Computed values

| Compound | Space group | Theory | net magnetic moment μ [μ_B/atom] |
|---|---|---|---|
| Zn6SiO8 | Cm | HSE06 | 0.00 |